First-principles data

Within r2SCAN+rVV10 shifted to the HSE06 gap, F6 Ge1 H10 N4 (P2$_1$/c) is found to have a direct absorption onset at α = 1 μm⁻¹ of 7.90 eV, a calculated absorption onset relative to the band gap of 0.91 eV, a direct absorption onset at α = 10 μm⁻¹ of 9.30 eV, an absorption coefficient at 589 nm from direct transitions of 0.00 per μm and a limiting efficiency of a 0.5-micrometre-thick solar cell based on the direct absorption spectrum of 0.0 %. Within r2SCAN+U, Ac2 Fe1 Mn1 O6 (Cmmm) is found to have a splitting between the top valence band and the next same-spin band of 0.94 eV. Within r²SCAN, BeAl2B28 (P1) is found to have a V/N of 7.9 A^3/atom. Within r²SCAN, CsAg2HfF8 (C2/m) is found to have a site-projected magnetic moment of Ag of 0.30 Bohr magnetons. Within r2SCAN+U, LaCuZnFeO6 (Pc) is found to have an energy above the convex hull of 138 meV atom⁻¹ and a ρ of 6.29 g/cm^3. K3 Te4 U1 (P2/c) was studied in r2SCAN+rVV10, where its occupied Te 5s band center relative to the valence band maximum equals -9.55 eV, its Te 5p orbital occupancy per atom equals 4.7 and its occupied Te 5p band center relative to the valence band maximum equals -1.08 eV. Co1 Se3 Tl1 Zr1 (P2$_1$/m) was studied in r2SCAN+rVV10, where its Se 4p orbital occupancy per atom equals 4.6 and its occupied Se 4p band center relative to the valence band maximum equals -3.31 eV. Dy7 Ir2 Te2 (Imm2) was studied in r²SCAN, where its average Dy Bader charge equals 1.24 e, its average Ir Bader charge equals -2.81 e and its average Te Bader charge equals -1.54 e.